Computed values

| formula | space group | system | method | remark | result |
|---|---|---|---|---|---|
| sodium hexabromorhenate | P21/c | carriers: electrons | HSE06 with spin-orbit coupling where it matters, at 300 K | without spin-orbit coupling | HSE06 electron DOS mass 4.75 m_e |
| Ba2Cu3O5 | Cmmm | - | Slack's formula on r2SCAN+U's elastic constants | - | Slack-model lattice thermal conductivity κ_L at 300 K 5.23 W/(m·K) |